DFT results

compound; space group; system; theory; remark; result
Sr3Rh4Zn2; C2/m, no. 12; -; MS-PBEl; -; density of states within about 0.2 eV of the Fermi level 0.827 states/eV per atom
CoAsTe(001) slab; P2_13, no. 198; 11.8 Å film; SCAN+rVV10; doubtful: it includes the strain energy of another functional's geometry; surface energy 1.10 J/m²